DFT results

WC gives Re substituting for Mg in rock-salt MgSe (space group Fm-3m) (1 in 16) a total spin moment per cell of 1.053 μB and a maximum local spin moment of 0.836 μB. HISS predicts that Rh$_{3}$Pt (100) (space group I4/mmm, tetragonal) (3.8 Å film) has a density of states within about 0.2 eV of the Fermi energy of 1.223 states/eV per atom. r²SCAN+rVV10 predicts that substitutional Sb on the Se site (Sb$_\text{Se}$) (4-fold site) in PbCd$_{3}$Se$_{2}$Te$_{2}$ (space group Cm, monoclinic) (1 in 8) has an energy of substitution of 2.00 eV. DFT (LDA) predicts that Hg$_{2}$Zn$_{2}$S$_{3}$Te (11$\bar{2}$0) (space group P3m1, trigonal) (4.0 Å film) has an ionisation energy of 5.84 eV. DFT-PBEsol gives CaMg$_{3}$O$_{12}$ (space group C2, monoclinic) a cell volume per atom of 10.0 Å^3/atom. DFT-r2SCAN gives a neutral Sc self-interstitial (Sc$_\text{i}$) in Ca$_{2}$ScPt$_{7}$P$_{3}$ (space group I$\bar{4}$m2, tetragonal) (26-atom cell, from the pure elements) an E$_{form}$ of -0.14 eV. DFT-r2SCAN predicts that AgCu$_{4}$ (space group C2/m, monoclinic) has a minimum interatomic distance of 2.518 angstrom. DFT-r2SCAN predicts that Te substituting for I in Na4OI2 (space group I4/mmm) (1 in 10) has a unit-cell edge length a of 4.654 angstrom, a c-axis length of 15.85 angstrom, an average nearest-neighbor distance at the 9-coordinate dopant site of 3.224 angstrom and a ΔV$_{atom}$/V$_{atom}$ of -0.034 %. DFT-HSE06 gives a neutral vacancy on the I sublattice (V$_\text{I}$) (next to 1 I and 3 Sr) in SrI$_{4}$ (space group P$\bar{1}$, triclinic) (30-atom cell) a calculated largest E$_{g}$ near the Fermi energy of 1.467 eV, a calculated gap between the highest occupied and lowest unoccupied levels of 1.467 eV, a total spin moment per cell of 1 μB and a maximum local spin moment of 0.439 μB. HSE12 predicts that TiPd$_{4}$Al$_{3}$ (11$\bar{2}$0) (space group R$\bar{3}$m, rhombohedral) (4.3 Å film) has a work function φ of 4.65 eV. PET-OMat-S (machine-learned potential) predicts that Ti2W2CoPt3Si8 (space group C2/m) has an elastic-constant Debye temperature T$_{D}$ of 333.5 K. DFT-PBEsol gives a neutral vacancy on the Ga sublattice (V$_\text{Ga}$) (5-fold site) in CaPtPdGa$_{2}$ (space group P4/nmm, tetragonal) (30-atom cell, from the pure elements) an E$_{form}$ of 2.03 eV.